Simulation summary

Q: What does r2SCAN+SOC give for the (0001) surface of Sr2PtSn6 (space group P-3m1) (18.0 Å film) (remark: doubtful: the cells may differ in a second way, such as a distortion that only some of them made, so their differences needn't come from the stated change)?
A: The vacuum work function is 4.51 eV.

Q: What does MS-PBEl give for the (001) surface plane of cubic LaIrGe (lanthanum iridium germanide) (space group P213, No. 198) (12.9 Å thick film)?
A: The vacuum work function is 3.31 eV.

Q: What does HSE06 give for the (110) surface plane of tetragonal Ca3Mg4Sc intermetallic (space group P4/mmm, No. 123) (13.4 Å thick film)?
A: The vacuum work function is 3.25 eV.

Q: What does HSE06 give for the (100) surface plane of tetragonal Hf2ZrNbN4 (hafnium zirconium niobium nitride) (space group I-4m2, No. 119) (9.0 Å thick film) (remark: doubtful)?
A: The vacuum work function is 2.27 eV.

Task: estimate the r²SCAN result for the (010) surface plane of orthorhombic Fe6PdNi5 intermetallic (space group Cmmm, No. 65) (15.9 Å thick film).
Answer: vacuum work function 4.55 eV

Q: What does BEEF-vdW give for the (110) surface plane of tetragonal HfTi2C3 (hafnium titanium carbide) (space group I4/mmm, No. 139) (13.3 Å thick film)?
A: The vacuum work function is 4.45 eV.

Task: estimate the HSE06 result for the (10-10) surface plane of rhombohedral Mg3TiRh4 intermetallic (space group R-3m, No. 166) (5.0 Å thick film).
Answer: vacuum work function 3.77 eV

Q: What does HSE06 give for the (100) surface of Au3Ag4 (space group C2/m) (12.3 Å film)?
A: The vacuum work function is 4.60 eV.